Simulation summary

r2SCAN, harmonic run on K2TaSbO6 in Imma, element: Sb finished: RMS displacement of Sb along one axis at 298 K (r2SCAN) = 0.052 Å